{"formula": "C6H6IAs", "sg": "P21/m", "xc": "HSE06+D3", "mean bond length between the As site and its 2 nearest neighbours [Å]": 1.844}